Formula, Symmetry, observed, Method, Result
rhombohedral ZrNBr, #166, -, G0W0 with the Bethe-Salpeter equation (from r²SCAN), energy of the lowest direct exciton by G0W0 and the Bethe-Salpeter equation 2.73 eV; calculated binding energy of the exciton that the optical gap counts 0.36 eV
tetragonal CaVO3, #99, "CaVO3 (perovskite type, Pnma): density = 4.291 g/cm³ (X-ray cell volume)", r²SCAN+U, density 4.05 g/cm³
triclinic Ba3Ge7S17, #1, -, HSEsol, calculated least direct gap 2.76 eV; density 3.66 g/cm³; energy above competing phases 47 meV/atom
orthorhombic BaIr2B2, #70, -, PBE, bulk modulus 154 GPa
cubic Cs2ScInBr6, #225, -, r²SCAN+rVV10, density 4.04 g/cm³; energy above competing phases 39 meV/atom; cohesive energy 3.51 eV/atom
rhombohedral SrZrN2, #166, -, HSEsol, volume 14.1 Å³ per atom
rhombohedral Zr5B6H4, #166, -, PBE, volume 9.8 Å³ per atom
cubic LiZnN, #216, density = 4.61 g/cm³ (antifluorite type), r²SCAN+rVV10, density 5.03 g/cm³; cohesive energy 3.12 eV/atom